{"compound": "GaP", "system": "holes", "method": "PBEsol on HSE06 bands + spin-orbit coupling", "remark": "The power factor isn't converged with the carriers' mesh of wavevectors", "carrier drift mobility (300 K) [cm²/(V s)]": 270, "weighted mobility (T = 300 K) [cm²/(V s)]": 220, "diffusion coefficient D at room temperature [cm²/s]": 7.0, "transport relaxation time τ at room temperature [fs]": 75, "percentage of resistivity due to acoustic-phonon scattering, rounded to the nearest 5 percent": 25, "300 K effective mass for conductivity calculations [m₀]": 0.49}
{"compound": "tetragonal AgCd2InS4", "space_group": "I-42m", "system": "electron carriers", "method": "PBEsol on HSE06 bands", "carrier drift mobility in the a direction at room temperature [cm²/(V s)]": 530, "carrier drift mobility in the c direction at room temperature [cm²/(V s)]": 540}
{"compound": "hexagonal InGaO3", "system": "electron carriers", "method": "PBEsol on HSE06 bands", "carrier drift mobility in the a direction at room temperature [cm²/(V s)]": 380, "carrier drift mobility in the c direction at room temperature [cm²/(V s)]": 300}
{"compound": "chalcopyrite AgAlSe2", "system": "holes", "method": "PBEsol on HSE06 bands + spin-orbit coupling", "remark": "Along at least one direction, the mobility isn't converged", "carrier drift mobility (300 K) [cm²/(V s)]": 39, "weighted mobility (T = 300 K) [cm²/(V s)]": 64, "diffusion coefficient D at room temperature [cm²/s]": 1.0, "transport relaxation time τ at room temperature [fs]": 20, "300 K effective mass for conductivity calculations [m₀]": 0.91, "m*_DOS (all valleys, 300 K) [m₀]": 1.4}
{"compound": "MgO", "system": "electron carriers", "method": "PBEsol on HSE06 bands", "carrier drift mobility (300 K) [cm²/(V s)]": 320, "weighted mobility (T = 300 K) [cm²/(V s)]": 68, "diffusion coefficient D at room temperature [cm²/s]": 8.3, "transport relaxation time τ at room temperature [fs]": 66, "percentage of resistivity due to acoustic-phonon scattering, rounded to the nearest 5 percent": 5, "300 K effective mass for conductivity calculations [m₀]": 0.37}
{"compound": "zinc-blende BeTe", "system": "electron carriers", "method": "PBEsol on HSE06 bands", "remark": "The power factor isn't converged with the carriers' mesh of wavevectors", "carrier drift mobility (300 K) [cm²/(V s)]": 430, "weighted mobility (T = 300 K) [cm²/(V s)]": 420, "diffusion coefficient D at room temperature [cm²/s]": 11, "transport relaxation time τ at room temperature [fs]": 90, "percentage of resistivity due to acoustic-phonon scattering, rounded to the nearest 5 percent": 30, "300 K effective mass for conductivity calculations [m₀]": 0.37}
{"compound": "moissanite-6H (SiC)", "system": "holes", "method": "PBEsol on HSE06 bands + spin-orbit coupling", "carrier drift mobility (300 K) [cm²/(V s)]": 130, "weighted mobility (T = 300 K) [cm²/(V s)]": 370, "diffusion coefficient D at room temperature [cm²/s]": 3.4, "transport relaxation time τ at room temperature [fs]": 92, "percentage of resistivity due to acoustic-phonon scattering, rounded to the nearest 5 percent": 30, "300 K effective mass for conductivity calculations [m₀]": 1.3}
{"compound": "cubic ordered Mg0.25Cd0.75Te", "space_group": "P-43m", "system": "electron carriers", "method": "PBEsol on HSE06 bands + spin-orbit coupling", "carrier drift mobility (300 K) [cm²/(V s)]": 800, "weighted mobility (T = 300 K) [cm²/(V s)]": 36, "diffusion coefficient D at room temperature [cm²/s]": 21, "transport relaxation time τ at room temperature [fs]": 61, "percentage of resistivity due to acoustic-phonon scattering, rounded to the nearest 5 percent": 0.00, "300 K effective mass for conductivity calculations [m₀]": 0.13}
{"compound": "tetragonal ordered Cd0.5Zn0.5Te", "space_group": "P-4m2", "system": "electron carriers", "method": "PBEsol on HSE06 bands + spin-orbit coupling", "carrier drift mobility (300 K) [cm²/(V s)]": 1300, "weighted mobility (T = 300 K) [cm²/(V s)]": 47, "diffusion coefficient D at room temperature [cm²/s]": 34, "transport relaxation time τ at room temperature [fs]": 86, "percentage of resistivity due to acoustic-phonon scattering, rounded to the nearest 5 percent": 0.00, "300 K effective mass for conductivity calculations [m₀]": 0.12}
{"compound": "ferroelectric orthorhombic HfO2", "system": "holes", "method": "PBEsol on HSE06 bands + spin-orbit coupling", "carrier drift mobility (300 K) [cm²/(V s)]": 8.6, "weighted mobility (T = 300 K) [cm²/(V s)]": 35, "diffusion coefficient D at room temperature [cm²/s]": 0.22, "transport relaxation time τ at room temperature [fs]": 9.9, "percentage of resistivity due to acoustic-phonon scattering, rounded to the nearest 5 percent": 15, "300 K effective mass for conductivity calculations [m₀]": 2.0}
{"compound": "A-La2O3", "system": "electron carriers", "method": "PBEsol on HSE06 bands", "remark": "The power factor isn't converged with the carriers' mesh of wavevectors", "carrier drift mobility (300 K) [cm²/(V s)]": 14, "weighted mobility (T = 300 K) [cm²/(V s)]": 37, "diffusion coefficient D at room temperature [cm²/s]": 0.36, "transport relaxation time τ at room temperature [fs]": 10, "percentage of resistivity due to acoustic-phonon scattering, rounded to the nearest 5 percent": 0.00, "300 K effective mass for conductivity calculations [m₀]": 1.3}
{"compound": "orthorhombic BeSiN2", "space_group": "Pna21", "system": "holes", "method": "PBEsol on HSE06 bands", "remark": "Along at least one direction, the mobility isn't converged", "carrier drift mobility in the a direction at room temperature [cm²/(V s)]": 45, "300 K charge-carrier drift mobility parallel to the b-axis [cm²/(V s)]": 56, "carrier drift mobility in the c direction at room temperature [cm²/(V s)]": 130}